DFT results

[PET-MAD-S 1.6 (machine-learned potential)] intermetallic PdAuSn8 (space group C222), 1/1 SL: formation energy = -0.06 eV/atom
[r2SCAN-L] TlRbLi2TeSe (space group Pm), 2 + 2 superlattice (remark: doubtful: it includes the strain energy of another functional's geometry): formation energy = -1.05 eV/atom
[HSE] mercury bismuth arsenide (HgBiAs) (space group R3m) (remark: doubtful: it includes the strain energy of another functional's geometry): formation energy = 0.09 eV/atom
[HSE] intermetallic MgTiIrZn (space group F-43m): formation energy = -0.50 eV/atom
[SOGGA11] SnRh2SiS2 (space group P-1), 4/4 SL (remark: doubtful: it includes the strain energy of another functional's geometry): formation energy = -0.56 eV/atom
[r2SCAN+D3(BJ)] Ti2I5Br (space group Amm2) (remark: doubtful: it includes the strain energy of another functional's geometry): formation energy = -1.28 eV/atom
[MACE-MPA-0 (machine-learned potential)] intermetallic Nb2Co2In (space group P4/mbm): formation energy = -0.14 eV/atom
[GGA-PBEsol] NiAs-type TiS: formation energy = -1.59 eV/atom; vs measured: formation enthalpy -271.96 kJ/mol, or -1.4093 eV/atom (NiAs type, 298 K)
[HSE] V2B3 (space group Cmcm): formation energy = -0.91 eV/atom; vs measured: formation enthalpy -82.5 kcal/mol (298 K)
[PET-OMat-S+D3(BJ) (machine-learned potential)] Ga2TeS (space group P63mc): formation energy = -0.45 eV/atom
[GGA-PBEsol] sodium indium arsenide (NaInAs) (space group C2/m): formation energy = -0.32 eV/atom
[GGA-PBEsol] intermetallic Hf4V (space group C2/m): formation energy = 0.14 eV/atom
[r²SCAN] Ir4SiGe (space group Pmc21), 1 + 1 superlattice: formation energy = -0.30 eV/atom
[MACE-MPA-0 (machine-learned potential)] thallium rubidium lithium selenide (TlRbLi2Se2) (space group P4mm): formation energy = -1.01 eV/atom
[DFT-LDA] CoNiFeCu (space group Pmn21), 2 + 2 superlattice (remark: doubtful: it includes the strain energy of another functional's geometry): formation energy = 0.09 eV/atom
[DFT-LDA] plutonium iridium boride (PuIr3B2) (space group P6/mmm) (remark: doubtful: it includes the strain energy of another functional's geometry): formation energy = -0.54 eV/atom
[r²SCAN] Au2Cs2TeSe (space group C2/m), 2/2 SL: formation energy = -0.85 eV/atom
[r²SCAN] intermetallic Ti6InSn (space group P21/m), 2/2 SL: formation energy = -0.26 eV/atom
[HSE] hafnium tin telluride (HfSnTe4) (space group P3m1), 1/1 SL (remark: doubtful: it includes the strain energy of another functional's geometry): formation energy = -0.53 eV/atom
[RPA@r2SCAN] intermetallic Pd2AgSn (space group Fm-3m): formation energy = -0.45 eV/atom
[PET-OMat-S (machine-learned potential)] GaAlNi2Pd2Pt2 (space group Pmmm), 1/1 SL: formation energy = -0.52 eV/atom
[GGA-PBEsol] cobalt ruthenium antimonide (CoRu2Sb) (space group P4/mmm) (remark: not the ground state): formation energy = 0.23 eV/atom
[PET-OMAD-S (machine-learned potential)] intermetallic PdAu4 (space group Immm): formation energy = -0.06 eV/atom
[SevenNet-0 (machine-learned potential)] titanium gallium oxide (Ti2GaO) (space group P63/mmc): formation energy = -1.40 eV/atom
[HSE] intermetallic Ni3Pt (space group I4/mmm) (remark: doubtful: it includes the strain energy of another functional's geometry): formation energy = -0.21 eV/atom
[PET-OMAD-S (machine-learned potential)] intermetallic Ti2Pd3Pt3 (space group R-3m), 2/2 SL: formation energy = -0.79 eV/atom
[rVV10] NbSeSH (space group P3m1), 3/3 SL: formation energy = -0.82 eV/atom
[TM] tantalum niobium silicide (TaNb2Si2) (space group P4/mbm) (remark: doubtful: it includes the strain energy of another functional's geometry): formation energy = -0.79 eV/atom
[PET-OMat-S (machine-learned potential)] intermetallic MoWCo8Pt2 (space group Pmn21), 2/2 SL: formation energy = -0.03 eV/atom
[SevenNet-0 (machine-learned potential)] LaCN2Cl (space group P21/m): formation energy = -1.34 eV/atom
[BEEF-vdW] intermetallic Hf2Ti2Fe3Ir (space group P4mm), 2/2 SL (remark: doubtful: it includes the strain energy of another functional's geometry): formation energy = -0.45 eV/atom
[SevenNet-l3i5 (machine-learned potential)] La2Lu2Si2O (space group I4/mmm): formation energy = -1.40 eV/atom